Simulation summary

According to RPBE//rev-vdW-DF2, the reaction SiH4* + Cl* → SiH3* + HCl* on Si-terminated ZrSi2(021) (axes c < a < b) (remark: probably too high; only an estimate, as no saddle converged) has a barrier height from the separately adsorbed reactants of 1.53 eV.
At the r²SCAN+rVV10//rev-vdW-DF2 level, the conversion of adsorbed CH3C(O)2CHC(CH2)O and adsorbed oxygen into adsorbed CH3C(O)2CHC(CH)O and adsorbed OH on Ru(10-15) (remark: the same calculation in rev-vdW-DF2 missed its lab check) shows a barrier height from the separately adsorbed reactants of 1.96 eV.
At the optB88-vdW//rev-vdW-DF2 level, the elementary step MoO2Br2* + H* → MoO2Br* + HBr* on hexagonal MoSi2(10-11) with Si termination (remark: the same calculation in rev-vdW-DF2 missed its lab check) shows a barrier height from the separately adsorbed reactants of 1.44 eV.
At the RPBE//rev-vdW-DF2 level, the TiF4 + AlI2 → AlFI2 + TiF3 reaction with all species adsorbed on Al-terminated Al3Ti(110) shows a barrier height from the separately adsorbed reactants of 0.68 eV.